Calculated properties

* HfMnAl2 [Cmcm, #63]: r2SCAN meta-GGA Hf-site μ_spin magnitude (incl. SOC) 0.19 μ_B, Mn-site μ_spin magnitude (incl. SOC) 3.11 μ_B, spin contribution to the total magnetic moment with SOC 2.81 μB per formula unit